Computed values

diamond-cubic germanium, I$_{Ge}$ defect | DD-RSH-CAM (remark: an unsure finite-size correction; spin-orbit coupling matters here, and is left out; this method missed its lab check) | trap level E$_{t}$ − E$_{v}$ (+/0) 0.50 eV | trap depth E$_{c}$ − E$_{t}$ (+/0) 0.22 eV
amorphous oxide of In and Ga in the atomic ratio 3:1, In atom (bonded to 6 O; to 5 O without the defect; 2.81 Å from the defect) at interstitial H (charge +1; as a hydroxyl; nearest metals In at 2.6 Å, In at 2.7 Å, In at 2.8 Å, In at 2.9 Å and In at 3.0 Å) | LAK on r2SCAN geometries (remark: such values missed their lab check, which had only other elements; a learned potential made the glass; includes a lasting rearrangement of the glass) | C_Q(¹¹⁵In) -249 MHz